Calculated properties

Formula, Space group, Functional, Magnetic moment per atom [Bohr magnetons per atom]
Co6 Fe5 Si1, "Immm, no. 71", HSE12s, 2.17